DFT results

Calculations on CuCo2Ni (space group Pmm2) with r2SCAN (remark: doubtful: it includes the strain energy of another functional's geometry) yield a formation energy of 0.08 eV per atom.
With LDA, we obtain for AsFeNi2O6 (space group R3) (remark: doubtful: it includes the strain energy of another functional's geometry) a formation energy of -1.29 eV per atom.
Calculations on SnCuO2 (space group Cm) with r2SCAN+rVV10 (remark: doubtful: it includes the strain energy of another functional's geometry) yield a formation energy of -0.88 eV per atom.
Calculations on InBAsSb (space group R3m) with PBE+D3(BJ) yield a formation energy of 0.14 eV per atom.
Calculations on YScIn4N6 (space group Cm) with rev-vdW-DF2 (remark: doubtful: it includes the strain energy of another functional's geometry) yield a formation energy of -0.55 eV per atom.
With PBEsol, we obtain for Ga2NSb (space group P3m1) a formation energy of -0.12 eV per atom.
With PW91, we obtain for YLuAl2O6 (space group P-3m1) (remark: doubtful: it includes the strain energy of another functional's geometry) a formation energy of -3.28 eV per atom.
Calculations on LaGaSb2 (space group C2221) with PET-OMat-S (machine-learned potential) yield a formation energy of -0.69 eV per atom.